Simulation summary

When the reaction CoCp(CO)2 → Co(C5H5)(CO)* + CO* (CoCp(CO)2 = dicarbonyl(cyclopentadienyl)cobalt) at a full inhibitor layer of butanethiol (bound by BuSH → C4H9S* + ½ H2; 6.1 per nm²), less one molecule per cell, on clean Cu(111) (1.48 nm² surface unit cell, gas-phase pressure of 10 Pa) is calculated with transition-state theory on rev-vdW-DF2//r2SCAN+rVV10 (remark: not checked against measurements; the product can fall back, so it assumes a further step that takes 1 s; the top may be a constrained point on the way into the layer; with estimated vibrations), the log10 of the net rate per site in s⁻¹, ignoring competing reactions (150 °C) is -30.6, the log10 of the net rate per site in s⁻¹, ignoring competing reactions (250 °C) is -27.3 and the log10 of the net rate per site in s⁻¹, ignoring competing reactions (350 °C) is -25.0. When the reaction O-[C2H6ClSi]* + HfCl4 → O-HfCl3* + [C2H6ClSi]Cl at a full inhibitor layer of dichlorodimethylsilane (bound by SiMe2Cl2 + H* → SiC2H6Cl* + HCl; 3.3 per nm²), less one molecule per cell, on a-HfO2 with an OH site density of 6.7 sites/nm² (1.19 nm² supercell) is calculated with rev-vdW-DF2//r2SCAN+rVV10 (remark: not checked against measurements; one patch of a glass that a learned potential made; other bonds change too), the reaction energy (from the separated reactants to the adsorbed products) is -0.04 eV and the reaction energy (from the separated reactants to the separated products) is -0.26 eV. When the reaction Al(iBu)3 → Al(iBu)2* + iBu* (Al(iBu)3 = triisobutylaluminium) at a full inhibitor layer of (dimethylamino)trimethylsilane (bound by SiMe3(NMe2) → SiC5H14N* + ½ H2; 2.0 per nm²), less one molecule per cell, on clean W(110) (1.48 nm² surface unit cell, gas-phase pressure of 10 Pa) is calculated with transition-state theory on r2SCAN+rVV10 (remark: not checked against measurements; from a constrained structure, not a true saddle; with estimated vibrations), the Arrhenius activation energy of the reaction from the adsorbed state (250 °C) is 0.04 eV, the log10 of the prefactor of the reaction from the adsorbed state in s⁻¹ (250 °C) is 13.1, the log10 of the rate constant of the reaction from the adsorbed state in s⁻¹ (250 °C) is 12.7, the log10 of the reverse rate constant in s⁻¹ (250 °C) is 11.4 and the log10 of the forward rate per site in s⁻¹, ignoring the reverse reaction (250 °C) is 4.2. We ran transition-state theory on optB88-vdW//r2SCAN+rVV10 on the reaction O-H* + GaMe3 → O-GaMe2* + CH4 (GaMe3 = trimethylgallium) at a full inhibitor layer of (dimethylamino)trimethylsilane (bound by SiMe3(NMe2) + H* → SiC3H9* + C2H7N; 2.8 per nm²), less one molecule per cell, on a-SiO2 with an OH site density of 4.1 sites/nm² (1.45 nm² surface unit cell, gas-phase pressure of 10 Pa) (remark: not checked against measurements; one patch of a glass that a learned potential made; the slab has a lower form; with estimated vibrations) and found that its Arrhenius activation energy of the reaction from the adsorbed state (250 °C) is 0.87 eV, its log10 of the rate constant of the reaction from the adsorbed state in s⁻¹ (250 °C) is 4.8, its log10 of the reverse rate constant in s⁻¹ (250 °C) is -8.5, its Arrhenius activation energy of desorption of the gaseous product (250 °C) is 0.16 eV, its log10 of the rate constant of desorption of the gaseous product in s⁻¹ (250 °C) is 11.8 and its log10 of the reaction probability per collision (250 °C) is -8.0. We ran r2SCAN+rVV10 on the reaction MoCl5 → MoCl4* + Cl* at a full inhibitor layer of iodoethane (bound by EtI → C2H5* + I*; 1.7 per nm²) on bare TiN(100) (1.78 nm² cell) (remark: its electronic state is in doubt; the inhibitors move aside, over an unknown barrier) and found that its Bader charge of the reacting Ti atom at the transition state is 1.80 e, its Bader charge of the reacting Mo atom at the transition state is 1.43 e and its Bader charge of the reacting Cl atom at the transition state is -0.65 e. When the reaction [CH2O3S]H* + RuO4 → [CH2O3S]ORuO2(OH)* at a full inhibitor layer of methanesulfonic acid (bound by MeSO3H → CH3SO3* + ½ H2; 5.7 per nm²) on bare Ru(0001) (1.57 nm² cell, gas at 10 Pa) is calculated with transition-state theory on rev-vdW-DF2//r2SCAN+rVV10 (remark: not checked against measurements; each molecule is taken to wait as the bound ion; with estimated vibrations), the log10 of the reverse rate constant in s⁻¹ (250 °C) is -2.0.